AlI₃ on Al₃Ta(110) with Al termination and an F precoverage of 15.1 per nm², simulation cell of 1.4 nm² in the surface plane by rev-vdW-DF2 (remark: the surface itself rearranges; the layer rearranges into a lower form than its reference; it may split as it lands; the layer has a lower arrangement that the search missed; the search may have missed a lower arrangement of the layer; may include a further rebuilding of the surface) -> shortest I–Al bond length between adsorbate and surface 2.76 angstrom, length of the longest Al-I bond within the adsorbed species 2.65 angstrom